Calculated properties

| Formula | System | Method | Remark | Result |
|---|---|---|---|---|
| rutile TiO2 with 2 La for Ti and 1 O vacancy in 8 formula units | lowest arrangement found, (001) film at 0% biaxial strain, space group P1, the ideal rutile cell's axes a ≤ b, single domain at 0 K and fixed strain | LDA | the same calculation in r2SCAN+rVV10 missed its lab check; the rutile cell is partly reconstructed; undoped rutile TiO2 comes out much too soft | effective out-of-plane k value over ±1 MV/cm 24.8; out-of-plane ΔP at 1 MV/cm (stiffer polarity) 2.08 μC/cm2; stored energy density at an out-of-plane field of 1 MV/cm in the stiffer direction 1.03 J/cm³ |
| substitutional P on Si sites at the MoSi2(110)/TiN(111) interface (tetragonal MoSi2, Ti-terminated TiN) | 0.71 nm² of interface per solute atom, surface cell ratio 4:9, relative rotation 0.1°, residual TiN strain 0.9% / 0.6% | PBEsol | the same calculation in r2SCAN missed its lab check; an idealized interface, with no sites tried inside the TiN; the conductor would break within itself first | change in Griffith work of interfacial separation per solute atom (Rice-Wang, negative if embrittling), solute on the MoSi2 fracture surface 0.21 eV |
| (Mg, Hf)-codoped wurtzite AlN (12.5% and 12.5% of cation sites, respectively) with alternating doped and undoped basal planes | no external stress, supercell composition Al36Mg6Hf6N48 | LDA | - | c-axis longitudinal acoustic velocity with piezoelectric stiffening 8.34 km/s |
| amorphous InGaZnO4 | O atom (bonded to 1 In, 1 Ga and 1 Zn; 2.72 Å from the defect) at an O vacancy holding one H (charge -1; as H on metal; the missing O was bonded to 2 Ga and 1 Zn; nearest metals Zn at 1.6 Å, Ga at 1.8 Å, Ga at 1.9 Å, Zn at 3.2 Å and In at 3.3 Å) | HSE06 on r2SCAN geometries | such values missed their lab check; a learned potential made the glass; it may ionize in a larger cell; metals trap two of the electrons, and in HSE06 such forms are almost never as stable as charge +1 | ¹⁷O quadrupole coupling C_Q (eQV_zz/h) 4.29 MHz |
| adsorbed Si(CH3)(OC(CH3)(CHC(CH3)(O))) species on the (111) facet of Ir | - | RPBE//rev-vdW-DF2 | the same calculation in rev-vdW-DF2 missed its lab check | ΔE_form (ref. CH4(g), SiH4(g), H2O(g), H2(g)) 5.05 eV |
| Mo(CH3NCH2) on Si-terminated h-MoSi2(10-11) | - | RPBE//rev-vdW-DF2 | the same calculation in rev-vdW-DF2 missed its lab check | E_form using solid Mo and CH4, NH3 and H2 gases as references 2.84 eV |
| the gas-phase ion-pair formation e⁻ + PPhCl2 → PPhCl⁺ + Cl⁻ + e⁻ | - | ωB97M-V//ωB97X-D3(BJ) | not checked against measurements | thermodynamic threshold (T = 0 K) 7.16 eV |
| clean (110) surface of NiAl | C atom (bonded to 3 H and N; one of 8 alike) of intact adsorbed Zr(NMe2)4, θ = 1.08 nm⁻² | RPBE ΔSCF on r2SCAN+rVV10 geometries | not checked against measurements | C 1s binding energy shift relative to C bonded to 3 H and N in gas-phase Zr(NMe2)4, with the work function of the adsorbate-free surface added -0.94 eV |